Computed values

## Pd4Au5Zn in P4/mmm, no. 123
r2SCAN results
ε2^inter(3 eV): 10
ε2^inter(5 eV): 5.2

## Ti6Bi2N in P-3m1, no. 164
r2SCAN results
ε2^inter(0.5 eV): 76
ε2^inter(0.75 eV): 50
ε2^inter(1 eV): 37
ε2^inter(1.25 eV): 32
ε2^inter(1.5 eV): 28
ε2^inter(2 eV): 18

## Rh5Sn2Ge in Pbam, no. 55
r2SCAN results
ε2^inter(0.5 eV): 41
ε2^inter(0.75 eV): 46
ε2^inter(1 eV): 45
ε2^inter(1.25 eV): 37
ε2^inter(1.5 eV): 33
ε2^inter(2 eV): 24

## La2Si2I in Imma, no. 74
r²SCAN+rVV10 results
ε2^inter(0.5 eV): 14
ε2^inter(0.75 eV): 11
ε2^inter(1 eV): 11
ε2^inter(1.25 eV): 11
ε2^inter(1.5 eV): 13
ε2^inter(2 eV): 13

## BaMgPd in Pnma, no. 62
r2SCAN results
ε2^inter(3 eV): 8.6
ε2^inter(5 eV): 3.3

## YAuSnTe3 in Cmcm, no. 63
r²SCAN+rVV10 results
ε2^inter(0.5 eV): 0.00
ε2^inter(0.75 eV): 0.01
ε2^inter(1 eV): 1.3
ε2^inter(1.25 eV): 5.4
ε2^inter(1.5 eV): 11
ε2^inter(2 eV): 20

## BaAg6Zn6 in Immm, no. 71
r2SCAN results
ε2^inter(0.5 eV): 103
ε2^inter(0.75 eV): 64
ε2^inter(1 eV): 48
ε2^inter(1.25 eV): 35
ε2^inter(1.5 eV): 21
ε2^inter(2 eV): 14

## YMnCoB2 in I-4m2, no. 119
r2SCAN results
ε2^inter(0.5 eV): 12
ε2^inter(0.75 eV): 13
ε2^inter(1 eV): 26
ε2^inter(1.25 eV): 28
ε2^inter(1.5 eV): 23
ε2^inter(2 eV): 16